{"formula": "BaPdGe", "sg": "P213", "case": "(110)-oriented surface, 14.3 Å film", "xc": "HISS", "remark": "doubtful: it includes the strain energy of another functional's geometry", "surface energy σ [J m⁻²]": 0.80}
{"formula": "InGa4Sb5", "sg": "Imm2", "xc": "GW (G₀W₀@r²SCAN)", "calculated bandgap [eV]": 0.81}